DFT results

Q: What does DFT (PBEsol) give for Cu2AlGaO4 in Imm2 (-0.5% biaxial strain in the (001) plane)?
A: The theoretical smallest direct gap is 1.573 eV.

Task: estimate the LAK result for As2 F2 O1 Sr2 Ti2 in I4/mmm (remark: doubtful: it includes the strain energy of another functional's geometry).
Answer: energy of formation -2.6 eV/atom